Calculated properties

Calculations on the initial uptake of tetrakis(dimethylamido)hafnium after the inhibitor acetylacetone (enol) (100 Pa; a layer with a one-molecule gap in each cell wherever it stays) on OH-terminated amorphous WO₃ (4.1 groups/nm², a model for natively oxidized W) compared to OH-terminated amorphous HfO₂ (6.7 groups/nm²) (10 Pa precursor partial pressure) with transition-state theory on optB88-vdW//r2SCAN+rVV10 (no better than guessing on published processes) (remark: r2SCAN+rVV10 missed its lab check on sticking probabilities; first steps on ideal surfaces, not a film's selectivity; one patch of a glass that a learned potential made; the limits are for a further step that takes 1 s or no time; this approach missed its lab check on selectivity; uptake on HfO2 is rough; uptake on oxidised W is rough) yield a lower bound on log₁₀(r_W,ox/r_HfO₂) for oxidized W at 150 °C of 4.8, a lower bound on log₁₀(r_W,ox/r_HfO₂) for oxidized W at 250 °C of 5.9, a lower bound on log₁₀(r_W,ox/r_HfO₂) for oxidized W at 350 °C of 6.6, an upper estimate of the log10 relative uptake rate, surface-oxidized W versus HfO₂, at 150 °C of 15.5, an upper estimate of the log10 relative uptake rate, surface-oxidized W versus HfO₂, at 250 °C of 14.5 and an upper estimate of the log10 relative uptake rate, surface-oxidized W versus HfO₂, at 350 °C of 13.8.